First-principles data

* Pt2PdTa (I4/mmm): isotropic Eliashberg theory in PBEsol, with spin-orbit coupling superconducting temperature by isotropic Eliashberg theory, with spin-orbit coupling 0.0 K